YIn$_2$N$_3$ (space group No. 164) | r2SCAN+rVV10 | C$_{33}$ 335.2 GPa | C$_{44}$ 86.89 GPa | ν$_{VRH}$ 0.267 | polycrystalline P-wave velocity 6.447 km/s | polycrystalline transverse sound velocity 3.637 km/s | θ$_D$^el 510.1 K
Ge$_2$VSbTe$_5$ (space group No. 156), +1% [11$\bar{2}$0] uniaxial strain | rev-vdW-DF2 | a-axis length 4.161 Å | lattice parameter c 16.62 Å | theoretical density 6.329 g/cm³ | avg. NN distance r$_{NN}$ 2.869 Å | shortest Ge–neighbor distance in the first coordination shell 2.877 Å | longest Ge–X distance (X = first-shell neighbor) 3.106 Å
Sr$_2$CaO$_3$ (space group No. 164), (0001)-plane biaxial strain: +2.4%, cell clamped out of plane | WC+SOC | theoretical direct gap E$_g$,dir 3.412 eV
ordered BiTe$_{0.5}$Se$_{0.5}$ (space group No. 156) | DFT (LDA) (remark: doubtful: it includes the strain energy of another functional's geometry) | heat of formation -0.26 eV atom⁻¹
K$_3$TaNb$_2$O$_9$ (space group No. 8), +2% isotropic strain within the (001) plane | DFT-PBE (remark: doubtful) | directionally averaged hole effective mass (harmonic mean) 1.617 m_0
SrCaCr$_4$O$_8$ (space group No. 71) | PBE+U | net magnetization 0.86 Bohr magnetons per atom
Pb$_2$TiTaO$_6$ (space group No. 87) | DFT-PBE | DOS within ~0.2 eV of E$_F$ 0.319 states/eV per atom
ZnSO4 (space group Pnma), -3% biaxial strain in the (100) plane | DFT-PBE | energy difference ΔE with respect to the unstrained lattice 8.147 meV atom⁻¹ | direction-averaged in-plane stress σ$_{ip}$ (positive for tension) -3.406 GPa